Calculated properties

O diffusion along the Σ5 (210)[001] symmetric tilt grain boundary in bcc Nb / DFT (r2SCAN) (remark: this method missed its lab check) / segregation energy relative to the most stable site in bulk Nb (negative = favourable) -0.33 eV